Computed values

PBE+U predicts that monoclinic Pt₂CuMn₇O₁₂ (space group C2, no. 5) has an energy of formation of -1.55 eV per atom.